Calculated properties

platinum indium antimonide Pt9In2Sb (space group P4/mmm, #123) | r2SCAN meta-GGA | ε1 at 633 nm: 5.3 | imaginary part of the relative permittivity at 633 nm: 45